First-principles data

With GAM, we obtain for MgCd2ZnTe4 (space group R3m, No. 160) an average volume per atom of 36.1 Å3/atom.